First-principles data

Calculations on Ge substituting for Sn (next to 3 Se and 3 Te) in Pb5Sn2Se2Te5 (Cm) (1 in 6) with SevenNet-0 (machine-learned potential) yield a substitutional energy of 0.56 eV.
With HSE06, we obtain for K substituting for Na in Na2LiAu3 (P63/mmc) (1 in 12) a substitutional energy of 0.55 eV.
Calculations on Li replacing Zn in CdSnZnO$_{3}$ (#11) (1 in every 4 substituted) with LDA (remark: doubtful: it includes the strain energy of another functional's geometry) yield a substitutional energy of -0.45 eV.
Calculations on Sc substituting for Y (15-fold site) in Y5As3 (P63/mcm) (1 in 20) with SG4 (remark: doubtful: it includes the strain energy of another functional's geometry) yield a substitutional energy of 0.29 eV.